Simulation summary

At the DFT (LDA) level, NaLuO2 (I4_1/amd) shows a calculated band gap of 3.77 eV.
At the DFT-r2SCAN level, LaPt3Zn2 (P6/mmm) shows a resistivity times mean free path, ρλ (along c) of 8.773 10⁻¹⁶ Ω m².
At the SevenNet-0 (machine-learned potential) level, ReRh2 (Cmcm) (+1% equibiaxial strain in (010)) shows a volume of 14.5 Å³ per atom.
According to DFT-r2SCAN, SrPt2Zn3 (P6/mmm) has an energy of formation of -0.66 eV per atom.
At the DFT-r2SCAN level, V4NbGe4 (I4/m) shows an energy of formation of 0.06 eV per atom.
Experimentally, unstrained FePd (CuAuI type, P4/mmm) has an ordered moment of 2.85 μB (for Fe). At the LAK level, FePd (I41/amd) (+0.5% biaxial strain in the (001) plane) shows a density of states within about 0.2 eV of the Fermi level of 0.847 states/eV per atom, a mean Fermi velocity of 3.165 10⁵ m/s, a spin polarisation near the Fermi level of -73.79 % and a largest spin moment on one atom of 3.295 μB.
According to SOGGA, ordered W0.5Mo0.5Rh (P4/mmm) has a density of states within about 0.2 eV of the Fermi level of 0.468 states/eV per atom and a mean Fermi velocity of 7.230 10⁵ m/s.
According to DFT-PBEsol, RbKBaSrCl6 (R3) has an energy of formation of -2.33 eV per atom.